Sc₄SbTe₃ [Cmmm], neutral vacancy on the Sc sublattice (V_Sc) (next to 1 Sb and 5 Te), vs. pure elements, 32 atoms/cell / r²SCAN / defect formation energy: 0.25 eV
SrNiSi [P4/nmm], neutral vacancy on the Ni sublattice (V_Ni), vs. pure elements, 24 atoms/cell / HSE06 (remark: doubtful: it includes the strain energy of another functional's geometry) / defect formation energy: 0.96 eV
PtPd3Cu3 [R-3], neutral Pd vacancy, 28-atom cell, from the pure elements / r²SCAN / defect formation energy: 1.28 eV
Sc2InN3 [Pmmm], neutral N vacancy (site 4 of 4), 48-atom cell, from the pure elements / LDA (remark: doubtful: it includes the strain energy of another functional's geometry) / defect formation energy: 4.39 eV
Li₂RhGa [F4̄3m], neutral vacancy on the Li sublattice (V_Li) (next to 4 Ga and 4 Li), vs. pure elements, 32 atoms/cell / r²SCAN / defect formation energy: 1.07 eV
Ga₈P₆AsSb [Amm2], neutral vacancy on the Ga sublattice (V_Ga) (next to 1 As, 2 P and 1 Sb), vs. pure elements, 32 atoms/cell / PBEsol / defect formation energy: 2.49 eV
BaCa3Pd8 [P3m1], neutral N interstitial, 36-atom cell, from the pure elements / r2SCAN+SOC / defect formation energy: 0.56 eV
Sc2SeS [P63/mmc], neutral Se vacancy, 32-atom cell, from the pure elements / LDA (remark: doubtful: it includes the strain energy of another functional's geometry) / defect formation energy: 4.59 eV
Rb2AgBr3Cl [Amm2], neutral Rb vacancy, 28-atom cell, from the pure elements / PBEsol / defect formation energy: 3.82 eV
WPt₆Zn [P4/mmm], neutral vacancy on the Zn sublattice (V_Zn), vs. pure elements, 32 atoms/cell / PBEsol / defect formation energy: 1.90 eV
BiP [P2/m], neutral vacancy on the P sublattice (V_P), 32-atom simulation cell, Bi-rich chemical potentials / PET-OMat-S (machine-learned potential) (remark: doubtful: it relaxed to a cell whose proportions differ from the given one's by over 8%) / defect formation energy: 1.30 eV
ScTiAl6 [P4/mmm], neutral Al-on-Ti antisite, 64-atom cell, from the pure elements / r²SCAN / defect formation energy: 2.08 eV
Sc₇In [Fm3̄m], neutral In antisite on the Sc site (In_Sc) (next to 2 In and 10 Sc), 32-atom simulation cell, Sc-rich chemical potentials / r²SCAN / defect formation energy: 0.26 eV
Hf₃TiC₄ [Pmmm], neutral vacancy on the Hf sublattice (V_Hf) (site 2 of 2), vs. pure elements, 32 atoms/cell / r²SCAN / defect formation energy: 9.62 eV
Ta3Cr8Ga [P3m1], neutral Cr vacancy (site 2 of 4), 36-atom cell, from the pure elements / HSE06 (remark: doubtful: it includes the strain energy of another functional's geometry) / defect formation energy: 1.47 eV
MgZrPd₂ [P4/mmm], neutral Pd antisite on the Mg site (Pd_Mg), vs. pure elements, 32 atoms/cell / HSE06 (remark: doubtful: it includes the strain energy of another functional's geometry) / defect formation energy: 0.04 eV
Pd₃Ag₂Al [C2/m], neutral vacancy on the Pd sublattice (V_Pd) (13-fold site), vs. pure elements, 36 atoms/cell / LDA (remark: doubtful: it includes the strain energy of another functional's geometry) / defect formation energy: 1.82 eV
TaNb₃W₂C₃ [P3m1], neutral vacancy on the Nb sublattice (V_Nb) (site 3 of 3), vs. pure elements, 36 atoms/cell / r²SCAN / defect formation energy: 4.34 eV
InGaAl2N4 [I-42m], neutral Al vacancy, 32-atom cell, from the pure elements / r²SCAN / defect formation energy: 9.38 eV
NaYO₂ [C2/c], neutral H interstitial (Hᵢ), vs. pure elements, 32 atoms/cell / LDA (remark: doubtful: it includes the strain energy of another functional's geometry) / defect formation energy: 2.20 eV
Co₂NiAl₃ [P3m1], neutral Co antisite on the Ni site (Co_Ni), vs. pure elements, 54 atoms/cell / vdW-DF-cx (remark: doubtful: it includes the strain energy of another functional's geometry) / defect formation energy: 0.32 eV
MgLa₃O [Pm3̄m], neutral vacancy on the O sublattice (V_O), vs. pure elements, 40 atoms/cell / MACE-MPA-0 (machine-learned potential) / defect formation energy: 6.71 eV
In₅GaSb₆ [P2], neutral vacancy on the Sb sublattice (V_Sb) (next to 4 In), vs. pure elements, 24 atoms/cell / r²SCAN / defect formation energy: 2.56 eV
Hf₃Zr₃C₄N₂ [P3̄m1], neutral vacancy on the Zr sublattice (V_Zr) (next to 3 C and 3 N), vs. pure elements, 36 atoms/cell / HSE06 (remark: doubtful: it includes the strain energy of another functional's geometry) / defect formation energy: 6.98 eV